Simulation summary

Ti4GeN3 [P6_3/mmc], substitutional Sn impurity at the Ge site, 16.7% Sn substitution; PBEsol; density of states within about 0.4 eV of the Fermi energy 0.448 states/eV per atom
BaPdAg2Ga4 [R-3m], (10-10) surface plane, film thickness 5.1 Å; r2SCAN (remark: doubtful); density of states within about 0.2 eV of the Fermi energy 0.435 states/eV per atom
Co7Ni2 [P-31m]; PBEsol; volume per atom 10.4 Å^3/atom
Cu2CoSiO5 [C2/m]; MS-PBEl; density of states within about 0.4 eV of the Fermi energy 0.512 states/eV per atom; spin polarisation near the Fermi level -22.26 %; largest local magnetic moment (spin contribution) 2.627 μB